DFT results

formula	space group	theory	result
trigonal ScSrLiBr6	P-31c, no. 163	r²SCAN+rVV10	highest NQR line (Br) 49.7 MHz
rhombohedral Sn3Co2S3	R-3, no. 148	r2SCAN	elastic constant (C11) 185 GPa; elastic constant (C12) 49.5 GPa; elastic constant (C13) 60.3 GPa; elastic constant (C33) 183 GPa; elastic constant (C44) 75.7 GPa; elastic constant (C14) 12.8 GPa
monoclinic BaNaCsBr4	P2_1/m, no. 11	r²SCAN+rVV10	field gradient Vzz (Cs) -4.51 ×10²¹ V/m²; field gradient's asymmetry (Cs) 0.09; quadrupole coupling size (Cs) 0.374 MHz; highest NQR line (Cs) 0.080 MHz; field gradient Vzz (Na) -0.68 ×10²¹ V/m²; field gradient's asymmetry (Na) 0.43
Ta5VSb2	P-4m2	r2SCAN	shear modulus 89.6 GPa; Young's modulus 233 GPa; Poisson ratio 0.30; density 14 g/cm³; hydrostatic bulk modulus 196 GPa; universal anisotropy index 0.66
orthorhombic AlTi2HfN	Cmcm, no. 63	r2SCAN	colour CIELAB (L*) 75; colour CIELAB (a*) -1; colour CIELAB (b*) 0.00; colour CIELAB (C*) 1
tetragonal Ga3Pt4Ba2Ge	P-4m2, no. 115	r2SCAN	states at the Fermi level 0.53 per eV per atom
monoclinic Na3NpO4(OH)2·6H2O	C2/c, no. 15	r²SCAN+rVV10	electron density of states mass 41 m_e; effective density of conduction states at 300 K 6.5e+21 per cm³; distance to the next conduction band 0.00 eV; hole mass 25 m_e; hole mass within layers 21 m_e; hole density of states mass 16 m_e
monoclinic YHoNa2Se4	P2/m, no. 10	r²SCAN+rVV10	distance to the next valence band 0.00 eV
tetragonal Ga4Ce3Cl	I4/mcm, no. 140	r2SCAN	resistivity times mean free path along worst axis 37.1 ×10⁻¹⁶ Ω m²; spin polarisation of current -29 %
monoclinic PdBiCsF6	Cm, no. 8	r2SCAN	hole mass (along c) 2.0 m_e; hole mass (along b) 4.7 m_e; hole mass (normal to the bc plane) 8.0 m_e
tetragonal GaZn2Pd4Mg	P4/mmm, no. 123	r2SCAN	volume 14.4 Å³ per atom
monoclinic Au2AgBa2	C2/m, no. 12	r2SCAN	mean Bader charge (Ba) 1.27 e; mean Bader charge (Ag) -0.46 e; mean Bader charge (Au) -1.04 e